First-principles data

CoNi$_3$Al$_3$(1 0 0) surface (Imm2), 5.3 Å film | PBEsol | electronic DOS in a window of about ±0.2 eV centered on the Fermi energy: 0.888 states/eV per atom | spin polarization ratio near the Fermi energy: -37.76 % | highest spin magnetic moment among all atomic sites: 1.319 Bohr magnetons
ScSb$_3$Se$_4$Te$_2$ (Pm) | GLLB-SC | m$_h$* (harmonic average over directions): 0.252 m0